1. MoCo2B4 in Immm: PBEsol DOS within ~0.2 eV of EF 0.263 states/eV per atom
2. half-Heusler NiMnAs(110) surface, 8.0 Å film: LDA DOS within ~0.2 eV of EF 0.430 states/eV per atom, spin polarisation of the electronic states near the Fermi level 49.27 %, largest local magnetic moment (spin contribution) 4.022 μB
3. InAu(110) surface in P4/mmm, no. 123, 13.4 Å film: r2SCAN DOS within ~0.2 eV of EF 0.312 states/eV per atom
4. Nb2C, (10-10) film, about 8 Å thick, with V for the outermost Nb: RPBE DOS within ~0.2 eV of EF 0.742 states/eV per atom, spin polarisation of the electronic states near the Fermi level 17.59 %, largest local magnetic moment (spin contribution) 1.303 μB
5. PtW(001) surface in Pmma, no. 51, 10.0 Å film: r2SCAN DOS within ~0.2 eV of EF 0.781 states/eV per atom
6. B2 IrAl in Pm-3m, (110) surface, 4.2 Å film: LDA DOS within ~0.2 eV of EF 0.776 states/eV per atom
7. Mo2NbTi(010) surface in Imm2, no. 44, 8.8 Å film: LDA DOS within ~0.2 eV of EF 1.076 states/eV per atom
8. Nb2WMo2 in R-3m, (0001) surface, 4.6 Å film: optB86b-vdW DOS within ~0.2 eV of EF 1.201 states/eV per atom
9. SnBi, (100) film, about 9 Å thick, with Pb for the outermost Sn: r2SCAN (remark: doubtful) DOS within ~0.2 eV of EF 0.435 states/eV per atom
10. Al2GaScP4(110) surface in P4/mmm, no. 123, 5.2 Å film: r2SCAN+rVV10 DOS within ~0.2 eV of EF 0.201 states/eV per atom
11. WPb2 in P6222, (0001) surface, 5.1 Å film: optB86b-vdW DOS within ~0.2 eV of EF 1.063 states/eV per atom
12. SnZnPAs in R3m, no. 160: PBE DOS within ~0.2 eV of EF 0.117 states/eV per atom